DFT results

With PBEsol, we obtain for ordered Al0.25In0.75P0.5As0.25Sb0.25 in Pmm2, #25 a mean nearest-neighbour (NN) distance of aluminum for a coordination number of 4 of 2.513 angstrom.
With PBEsol, we obtain for ordered AlP0.25As0.75 in Pm, #6 a mean nearest-neighbour (NN) distance of aluminum for a coordination number of 4 of 2.435 angstrom.
With PBEsol, we obtain for ordered Al0.75In0.25P0.5Sb0.5 in Fmm2, #42 a mean nearest-neighbour (NN) distance of aluminum for a coordination number of 4 of 2.523 angstrom.
With PBE, we obtain for ordered Ga0.75Al0.125In0.125N in Pm, #6 a mean nearest-neighbour (NN) distance of aluminum for a coordination number of 4 of 1.935 angstrom and a mean nearest-neighbour (NN) distance of indium for a coordination number of 4 of 2.132 angstrom.